Relaxed structures from a DFT study of these cases:
- the etch step (*Ge)(*Si)(*SiF)SiF + F2(g) → (*Si)(*SiF)SiF2 + *GeF (F2 breaking the Si-Ge back bond; Ge in place of one of the site's Si neighbours) on Si(100)-(2×1), with one F on each dimer atom
- the etch step F2(g) → F (on a further Si) + F (on the site's neighbour Ge and the site's own Si), with the surface's Ge-Si (the named bond) parted (the first reaction of F2 near the Si-Ge back bond of (*Ge)(*Si)(*SiF)SiF; Ge in place of one of the site's Si neighbours) on Si(100)-(2×1), with one F on each dimer atom

They can include metastable forms, forms that only their symmetry keeps from distorting, and reference structures, such as a clean host or a free molecule. Many lattices were held, and may come from another functional. Learned potentials proposed many of the starting structures, and made any amorphous part.

A slab (10 F, 1 Ge, 16 H and 55 Si atoms), relaxed in r2SCAN+rVV10 with the first 32 atoms held:
82
Lattice="10.8715 0 0 0 10.8715 0 0 0 25" pbc="T T F"
H 0.806 0.806 6.004
H 6.24 0.804 6
H 1.912 1.912 6.004
H 7.35 1.914 6
H 3.523 3.523 6.004
H 8.957 3.522 6
H 4.63 4.63 6.004
H 10.068 4.632 6
H 0.804 6.24 6
H 6.241 6.241 6.004
H 1.914 7.35 6
H 7.348 7.348 6.004
H 3.522 8.957 6
H 8.959 8.959 6.004
H 4.632 10.068 6
H 10.066 10.066 6.004
Si 0 0 6.927
Si 5.436 0 6.927
Si 2.718 2.718 6.927
Si 8.154 2.718 6.927
Si 0 5.436 6.927
Si 5.436 5.436 6.927
Si 2.718 8.154 6.927
Si 8.154 8.154 6.927
Si 4.077 1.359 8.286
Si 9.513 1.359 8.286
Si 1.359 4.077 8.286
Si 6.795 4.077 8.286
Si 4.077 6.795 8.286
Si 9.513 6.795 8.286
Si 1.359 9.513 8.286
Si 6.795 9.513 8.286
Si 5.464 2.693 9.628
Si 10.858 2.742 9.635
Si 8.153 5.435 9.634
Si 2.687 5.459 9.634
Si 0.004 8.152 9.636
Si 2.746 10.843 9.645
Si 8.144 0.001 9.655
Si 5.435 8.161 9.659
Si 1.361 1.36 10.927
Si 4.107 4.103 10.892
Si 9.494 4.079 11.032
Si 1.341 6.806 11.045
Si 6.856 6.839 10.978
Si 9.483 9.466 10.97
Si 6.789 1.352 11.058
Si 4.073 9.493 11.078
Si 2.821 2.697 12.219
Si 5.462 5.441 12.226
Si 0.001 10.857 12.235
Si 8.16 2.718 12.429
Si 10.764 5.537 12.414
Si 8.305 8.023 12.409
Si 2.683 8.137 12.469
Si 5.44 10.855 12.457
Ge 1.121 3.785 13.45
Si 9.496 1.23 13.685
Si 4.029 1.399 13.746
Si 6.778 4.153 13.684
Si 4.156 6.733 13.69
Si 6.869 9.416 13.66
Si 1.268 9.555 13.727
Si 9.671 6.609 14.231
Si 2.205 0.467 14.931
Si 0.401 2.068 14.932
Si 5.1 3.124 14.943
Si 5.926 7.687 14.899
Si 8.59 10.337 14.928
Si 7.57 5.94 15.008
Si 10.352 8.707 15.019
F 2.115 4.637 15.215
Si 3.713 5.05 15.263
F 10.506 5.695 15.361
F 2.62 0.114 16.436
F 0.082 2.629 16.389
F 5.612 2.591 16.364
F 5.457 8.132 16.366
F 8.193 10.815 16.405
F 7.646 5.446 16.535
F 10.841 8.612 16.548
F 3.889 5.558 16.753

A slab (10 F, 1 Ge, 16 H and 55 Si atoms), relaxed in r2SCAN+rVV10 with the first 32 atoms held:
82
Lattice="10.8715 0 0 0 10.8715 0 0 0 25" pbc="T T F"
H 0.806 0.806 6.004
H 6.24 0.804 6
H 1.912 1.912 6.004
H 7.35 1.914 6
H 3.523 3.523 6.004
H 8.957 3.522 6
H 4.63 4.63 6.004
H 10.068 4.632 6
H 0.804 6.24 6
H 6.241 6.241 6.004
H 1.914 7.35 6
H 7.348 7.348 6.004
H 3.522 8.957 6
H 8.959 8.959 6.004
H 4.632 10.068 6
H 10.066 10.066 6.004
Si 0 0 6.927
Si 5.436 0 6.927
Si 2.718 2.718 6.927
Si 8.154 2.718 6.927
Si 0 5.436 6.927
Si 5.436 5.436 6.927
Si 2.718 8.154 6.927
Si 8.154 8.154 6.927
Si 4.077 1.359 8.286
Si 9.513 1.359 8.286
Si 1.359 4.077 8.286
Si 6.795 4.077 8.286
Si 4.077 6.795 8.286
Si 9.513 6.795 8.286
Si 1.359 9.513 8.286
Si 6.795 9.513 8.286
Si 5.458 2.698 9.645
Si 8.174 5.412 9.629
Si 2.702 5.458 9.634
Si 0.004 8.151 9.632
Si 5.405 8.178 9.632
Si 2.723 10.863 9.641
Si 8.153 0.009 9.659
Si 10.864 2.718 9.655
Si 4.076 4.083 10.933
Si 6.81 6.815 10.898
Si 1.329 1.309 10.972
Si 1.342 6.797 11.029
Si 9.582 9.56 10.972
Si 6.791 1.349 11.072
Si 9.5 4.068 11.052
Si 4.054 9.507 11.053
Si 2.721 2.698 12.229
Si 5.495 5.441 12.244
Si 8.181 8.162 12.206
Si 10.855 5.449 12.41
Si 2.646 8.189 12.43
Si 0.155 10.737 12.415
Si 5.392 0 12.451
Si 8.158 2.707 12.462
Si 3.903 6.548 13.532
Si 6.9 9.499 13.648
Si 9.591 1.265 13.666
Si 3.986 1.408 13.724
Ge 1.325 3.962 13.717
Si 6.735 4.123 13.741
Si 9.488 6.881 13.676
Si 1.528 9.306 14.212
Si 4.917 3.193 14.932
Si 3.149 4.835 14.93
Si 7.802 5.857 14.929
F 4.778 7.401 14.919
Si 8.659 10.405 14.898
Si 2.214 0.525 15.016
Si 0.438 2.142 14.955
Si 10.297 8.656 15.002
Si 6.439 7.811 15.169
F 2.348 8.377 15.354
F 0.045 2.6 16.44
F 5.325 2.827 16.437
F 2.854 5.368 16.407
F 8.273 5.38 16.382
F 8.162 10.817 16.366
F 2.716 0.418 16.54
F 10.363 8.153 16.528
F 6.335 8.255 16.682

A slab (10 F, 1 Ge, 16 H and 55 Si atoms), relaxed in r2SCAN+rVV10 with the first 32 atoms held:
82
Lattice="10.8715 0 0 0 10.8715 0 0 0 22.5" pbc="T T F"
H 0.806 0.806 6.004
H 6.24 0.804 6
H 1.912 1.912 6.004
H 7.35 1.914 6
H 3.523 3.523 6.004
H 8.957 3.522 6
H 4.63 4.63 6.004
H 10.068 4.632 6
H 0.804 6.24 6
H 6.241 6.241 6.004
H 1.914 7.35 6
H 7.348 7.348 6.004
H 3.522 8.957 6
H 8.959 8.959 6.004
H 4.632 10.068 6
H 10.066 10.066 6.004
Si 0 0 6.927
Si 5.436 0 6.927
Si 2.718 2.718 6.927
Si 8.154 2.718 6.927
Si 0 5.436 6.927
Si 5.436 5.436 6.927
Si 2.718 8.154 6.927
Si 8.154 8.154 6.927
Si 4.077 1.359 8.286
Si 9.513 1.359 8.286
Si 1.359 4.077 8.286
Si 6.795 4.077 8.286
Si 4.077 6.795 8.286
Si 9.513 6.795 8.286
Si 1.359 9.513 8.286
Si 6.795 9.513 8.286
Si 8.132 0.025 9.643
Si 5.454 2.712 9.646
Si 10.856 2.732 9.633
Si 8.141 5.431 9.627
Si 2.705 5.454 9.642
Si 0.035 8.132 9.64
Si 2.748 10.83 9.646
Si 5.415 8.17 9.652
Si 1.368 1.347 10.912
Si 4.1 4.112 10.948
Si 9.527 9.517 10.91
Si 9.468 4.066 11.007
Si 6.776 6.79 10.956
Si 6.785 1.369 11.067
Si 1.387 6.8 11.072
Si 4.073 9.484 11.102
Si 2.757 2.701 12.216
Si 8.16 8.175 12.229
Si 0.023 10.858 12.247
Si 5.436 5.447 12.337
Si 10.776 5.48 12.346
Si 5.42 0.021 12.46
Si 8.152 2.729 12.453
Si 2.752 8.098 12.541
Ge 1.167 3.871 13.544
Si 9.558 1.277 13.691
Si 4.001 1.435 13.742
Si 9.45 6.868 13.696
Si 6.895 9.517 13.678
Si 1.314 9.553 13.729
Si 6.768 4.129 13.763
Si 4.234 6.769 13.884
F 2.126 4.989 14.625
Si 2.213 0.477 14.945
Si 7.688 5.968 14.944
Si 6.065 7.762 14.933
Si 10.371 8.654 14.913
Si 8.672 10.371 14.91
Si 0.441 2.114 14.972
Si 5.044 3.111 15.026
Si 3.976 5.166 15.653
F 2.628 0.09 16.442
F 5.638 2.429 16.352
F 0.06 2.594 16.446
F 8.181 5.587 16.416
F 5.7 8.279 16.405
F 10.748 8.255 16.418
F 8.288 10.775 16.411
F 5.32 5.564 16.506
F 2.938 5.235 16.852
